Simulation summary

Within PBEsol on rescaled r2SCAN geometries, the substitutional Al-Al pair on Ru sites in Ru (No. 194) (96-site cell, d_pair = 3.77 Å, site-to-site distance 3.79 Å, 4 host neighbors in common) (remark: the same calculation in r2SCAN missed its lab check on indium's pairs in Cu and Ag; the interaction reaches far, so further shells and periodic images may matter) is found to have a binding energy Eb (positive values indicate an attractive interaction) of -0.009 eV.

Within HSE06+rVV10 on r2SCAN+rVV10 geometries, one In atom on free-standing pristine monolayer 1T-ZrS2 (remark: the same calculation in r2SCAN+rVV10 missed its lab check) is found to have a maximum binding energy over all sites, relative to the free atom (positive = bound) of 2.42 eV.

one Au atom on unsupported monolayer h-BN with a four-atom pore (one N and its three neighbours missing) was studied in r2SCAN+rVV10 (remark: this method missed its lab check), where its maximum binding energy over all sites, relative to the free atom (positive = bound) equals 5.27 eV, its relative energy of the deepest site (zero: Au atom in its bulk) equals -1.45 eV and its energy change from an adatom on the pristine sheet to the most stable site equals -4.73 eV.

1T-TiS2 monolayer, free-standing, with adjacent upper-face and lower-face S vacancies at minimum separation and one Y atom was studied in rev-vdW-DF2 on r2SCAN+rVV10 geometries (remark: the same calculation in r2SCAN+rVV10 missed its lab check; includes a lasting relaxation of the sheet; the empty opening is metastable), where its maximum binding energy over all sites, relative to the free atom (positive = bound) equals 5.80 eV, its saddle-point energy for passing through, measured from the free-atom limit equals -4.91 eV, its energy change from an adatom on the pristine sheet to the most stable site equals 0.61 eV and its ETS for penetration vs. adatom on the pristine sheet equals 1.50 eV.

Within r2SCAN+rVV10 on rev-vdW-DF2 geometries, single V adatom on a free-standing pristine 1H-TaS2 monolayer (remark: this method missed its lab check; noisy, as this method makes the sheet falsely magnetic) is found to have a maximum binding energy over all sites, relative to the free atom (positive = bound) of 4.54 eV and a saddle-point energy for passing through, measured from the free-atom limit of -1.30 eV.

one Al atom on free-standing pristine graphene, at 4% biaxial tension was studied in rev-vdW-DF2 on r2SCAN+rVV10 geometries (remark: the same calculation in r2SCAN+rVV10 missed its lab check), where its maximum binding energy over all sites, relative to the free atom (positive = bound) equals 1.45 eV and its saddle-point energy for passing through, measured from the free-atom limit equals 6.02 eV.

one Sb adatom on free-standing monolayer 1T-PtSe2 with one Pt vacancy was studied in HSE06+rVV10 on r2SCAN+rVV10 geometries (remark: the same calculation in r2SCAN+rVV10 missed its lab check; a much deeper state that heals the lattice may be missing; a lower state that displaces an atom of the sheet isn't counted), where its maximum binding energy over all sites, relative to the free atom (positive = bound) equals 4.05 eV and its energy change from an adatom on the pristine sheet to the most stable site equals -2.83 eV.

Interstitial C paired with Si substituting for Cu in Cu (No. 225) (supercell, N_sites = 108) was studied in r2SCAN (remark: not checked against measurements), where its Eb of the most stable configuration found (Eb > 0 for attraction) equals 0.081 eV.

Within rev-vdW-DF2 on r2SCAN+rVV10 geometries, one H atom interacting with a free-standing 1H-WS2 monolayer containing one V_S on its top face (remark: barely checked against measurements) is found to have an atomic binding energy at the strongest binding site (free-atom reference, exothermic positive) of 2.48 eV and an energy relative to ½ H2 (at its deepest site) of -0.060 eV.

Cd adatom on substrate-free graphene with a nanopore of four missing atoms (one C and its three nearest neighbours) was studied in r2SCAN+rVV10 (remark: this method missed its lab check), where its maximum binding energy over all sites, relative to the free atom (positive = bound) equals 0.20 eV, its relative energy of the deepest site (zero: Cd atom in its bulk) equals 1.13 eV and its energy change from an adatom on the pristine sheet to the most stable site equals -0.03 eV.

single Pb atom on freestanding pristine monolayer GaSe was studied in r2SCAN+rVV10 (remark: this method missed its lab check), where its maximum binding energy over all sites, relative to the free atom (positive = bound) equals 0.78 eV and its relative energy of the deepest site (zero: Pb atom in its bulk) equals 2.32 eV.

Within HSE06-D3(BJ) on r2SCAN+rVV10 geometries, one N atom on free-standing monolayer h-BN with a single B vacancy (remark: barely checked against measurements) is found to have an atomic binding energy at the strongest binding site (free-atom reference, exothermic positive) of 8.60 eV, an energy relative to ½ N2 (at its deepest site) of -3.73 eV and an energy relative to an adatom on the pristine sheet (at its deepest site) of -8.40 eV.

individual Ga atom on a free-standing 1H-WSe2 membrane with a hole of one W atom and the six Se atoms bonded to it was studied in rev-vdW-DF2 on r2SCAN+rVV10 geometries (remark: the same calculation in r2SCAN+rVV10 missed its lab check; the empty opening is metastable), where its maximum binding energy over all sites, relative to the free atom (positive = bound) equals 5.25 eV and its energy change from an adatom on the pristine sheet to the most stable site equals -4.49 eV.

one Au atom on free-standing graphene with a six-atom hole (one ring) whose 6 rim atoms are replaced by O was studied in rev-vdW-DF2 on r2SCAN+rVV10 geometries (remark: the same calculation in r2SCAN+rVV10 missed its lab check), where its maximum binding energy over all sites, relative to the free atom (positive = bound) equals 0.57 eV and its energy change from an adatom on the pristine sheet to the most stable site equals -0.19 eV.

Cr adatom on suspended single-layer 1H-MoS2 with a single Nb_Mo substitution was studied in HSE06+rVV10 on r2SCAN+rVV10 geometries (remark: the same calculation in r2SCAN+rVV10 missed its lab check), where its maximum binding energy over all sites, relative to the free atom (positive = bound) equals 3.12 eV, its saddle-point energy for passing through, measured from the free-atom limit equals 1.71 eV, its energy change from an adatom on the pristine sheet to the most stable site equals -1.90 eV and its ETS for penetration vs. adatom on the pristine sheet equals 2.92 eV.

single Mn atom on freestanding pristine monolayer 1T-ZrS2 was studied in HSE06+rVV10 on r2SCAN+rVV10 geometries (remark: the same calculation in r2SCAN+rVV10 missed its lab check; may not be converged), where its maximum binding energy over all sites, relative to the free atom (positive = bound) equals 2.33 eV and its saddle-point energy for passing through, measured from the free-atom limit equals 0.65 eV.

one Ta atom on free-standing monolayer 1H-WS2 with one W vacancy was studied in r2SCAN+rVV10 (remark: this method missed its lab check), where its maximum binding energy over all sites, relative to the free atom (positive = bound) equals 15.72 eV, its relative energy of the deepest site (zero: Ta atom in its bulk) equals -7.41 eV and its energy change from an adatom on the pristine sheet to the most stable site equals -13.37 eV.

single Na atom on free-standing monolayer 1H-WSe2 with one Se of the top layer substituted by O was studied in RPBE on r2SCAN+rVV10 geometries (remark: the same calculation in r2SCAN+rVV10 missed its lab check), where its maximum binding energy over all sites, relative to the free atom (positive = bound) equals 0.56 eV, its saddle-point energy for passing through, measured from the free-atom limit equals 5.10 eV, its energy change from an adatom on the pristine sheet to the most stable site equals -0.39 eV and its ETS for penetration vs. adatom on the pristine sheet equals 5.27 eV.

Within r2SCAN+rVV10, single Cr atom on freestanding 1H-WSe2 monolayer with two adjacent Se vacancies in the top Se layer (remark: this method missed its lab check) is found to have a maximum binding energy over all sites, relative to the free atom (positive = bound) of 2.82 eV, a saddle-point energy for passing through, measured from the free-atom limit of 0.19 eV, a relative energy of the deepest site (zero: Cr atom in its bulk) of 0.93 eV, a ΔETS for passing through the sheet (ref. bulk Cr) of 3.94 eV, an energy change from an adatom on the pristine sheet to the most stable site of -1.93 eV and an ETS for penetration vs. adatom on the pristine sheet of 1.08 eV.

single W atom on freestanding 1H-MoS2 monolayer with two adjacent S vacancies in the top S layer was studied in HSE06+rVV10 on r2SCAN+rVV10 geometries (remark: the same calculation in r2SCAN+rVV10 missed its lab check; a lower state that displaces an atom of the sheet isn't counted), where its maximum binding energy over all sites, relative to the free atom (positive = bound) equals 5.81 eV and its energy change from an adatom on the pristine sheet to the most stable site equals -3.97 eV.

Within RPBE on rev-vdW-DF2 geometries, Hf/1H-TaS2 monolayer with one upper-face S monovacancy (one Hf atom, no substrate) (remark: the same calculation in r2SCAN+rVV10 missed its lab check) is found to have a maximum binding energy over all sites, relative to the free atom (positive = bound) of 5.87 eV, a saddle-point energy for passing through, measured from the free-atom limit of -3.74 eV, an energy change from an adatom on the pristine sheet to the most stable site of 0.42 eV and an ETS for penetration vs. adatom on the pristine sheet of 2.55 eV.

single Bi atom on free-standing monolayer 1H-WSe2 with one Se of the top layer substituted by O was studied in r2SCAN+rVV10 (remark: this method missed its lab check), where its maximum binding energy over all sites, relative to the free atom (positive = bound) equals 0.44 eV, its saddle-point energy for passing through, measured from the free-atom limit equals 5.85 eV, its relative energy of the deepest site (zero: Bi atom in its bulk) equals 2.10 eV, its ΔETS for passing through the sheet (ref. bulk Bi) equals 8.40 eV, its energy change from an adatom on the pristine sheet to the most stable site equals -0.15 eV and its ETS for penetration vs. adatom on the pristine sheet equals 6.14 eV.

single Cr adatom on a free-standing pristine 1H-NbS2 monolayer was studied in r2SCAN+rVV10 on rev-vdW-DF2 geometries (remark: this method missed its lab check; noisy, as this method makes the sheet falsely magnetic), where its maximum binding energy over all sites, relative to the free atom (positive = bound) equals 3.41 eV and its saddle-point energy for passing through, measured from the free-atom limit equals 0.14 eV.

Within HSE06+rVV10 on r2SCAN+rVV10 geometries, one Mn atom on free-standing pristine monolayer 1H-WS2 (remark: the same calculation in r2SCAN+rVV10 missed its lab check) is found to have a maximum binding energy over all sites, relative to the free atom (positive = bound) of 0.33 eV and a saddle-point energy for passing through, measured from the free-atom limit of 3.03 eV.

Within r2SCAN+rVV10, one Fe atom on free-standing monolayer 1T-HfSe2 with two Se vacancies, one in each face and as close as they can be (remark: this method missed its lab check; the empty opening is metastable) is found to have a maximum binding energy over all sites, relative to the free atom (positive = bound) of 4.19 eV, a saddle-point energy for passing through, measured from the free-atom limit of -3.01 eV, a relative energy of the deepest site (zero: Fe atom in its bulk) of 0.69 eV, a ΔETS for passing through the sheet (ref. bulk Fe) of 1.87 eV, an energy change from an adatom on the pristine sheet to the most stable site of -0.84 eV and an ETS for penetration vs. adatom on the pristine sheet of 0.34 eV.

one Cr atom adsorbed on 6% biaxially tensile-strained free-standing monolayer h-BN with a single B vacancy was studied in RPBE on r2SCAN+rVV10 geometries (remark: the same calculation in r2SCAN+rVV10 missed its lab check), where its maximum binding energy over all sites, relative to the free atom (positive = bound) equals 8.83 eV, its saddle-point energy for passing through, measured from the free-atom limit equals -8.44 eV, its energy change from an adatom on the pristine sheet to the most stable site equals -8.89 eV and its ETS for penetration vs. adatom on the pristine sheet equals -8.50 eV.

K adatom on substrate-free graphene with a nanopore of four missing atoms (one C and its three nearest neighbours) was studied in HSE06+rVV10 on r2SCAN+rVV10 geometries (remark: the same calculation in r2SCAN+rVV10 missed its lab check), where its maximum binding energy over all sites, relative to the free atom (positive = bound) equals 3.07 eV, its saddle-point energy for passing through, measured from the free-atom limit equals 0.10 eV, its energy change from an adatom on the pristine sheet to the most stable site equals -1.73 eV and its ETS for penetration vs. adatom on the pristine sheet equals 1.44 eV.

Within RPBE on r2SCAN+rVV10 geometries, Li single atom on free-standing 1L h-BN with a four-atom vacancy cluster (one N plus three neighbours) terminated by 6 H, one per rim atom (remark: the same calculation in r2SCAN+rVV10 missed its lab check) is found to have a maximum binding energy over all sites, relative to the free atom (positive = bound) of 0.10 eV, a saddle-point energy for passing through, measured from the free-atom limit of 0.42 eV, an energy change from an adatom on the pristine sheet to the most stable site of -0.16 eV and an ETS for penetration vs. adatom on the pristine sheet of 0.36 eV.

Within r2SCAN, the H-O pair (interstitial H and O off-centre on a vacant Ir site) in Ir (Fm-3m) (108-site supercell, 2.06 Å apart, sharing no host neighbours, H beside 3 Ir, O beside 3 Ir) (remark: not checked against measurements; may include binding to the vacancy beside O) is found to have a binding energy Eb (positive values indicate an attractive interaction) of 0.972 eV.

single Rh atom on freestanding pristine monolayer 1T-HfSe2 was studied in RPBE on r2SCAN+rVV10 geometries (remark: the same calculation in r2SCAN+rVV10 missed its lab check), where its maximum binding energy over all sites, relative to the free atom (positive = bound) equals 3.65 eV.

one Na atom on free-standing monolayer 1H-MoTe2 with one Mo vacancy was studied in rev-vdW-DF2 on r2SCAN+rVV10 geometries (remark: the same calculation in r2SCAN+rVV10 missed its lab check), where its maximum binding energy over all sites, relative to the free atom (positive = bound) equals 1.77 eV, its saddle-point energy for passing through, measured from the free-atom limit equals -0.46 eV, its energy change from an adatom on the pristine sheet to the most stable site equals -0.94 eV and its ETS for penetration vs. adatom on the pristine sheet equals 0.37 eV.

one Sn atom on suspended single-layer 1H-MoS2 with two vertically aligned S vacancies, one per face was studied in r2SCAN+rVV10 (remark: this method missed its lab check), where its maximum binding energy over all sites, relative to the free atom (positive = bound) equals 3.10 eV, its relative energy of the deepest site (zero: Sn atom in its bulk) equals 0.29 eV and its energy change from an adatom on the pristine sheet to the most stable site equals -1.91 eV.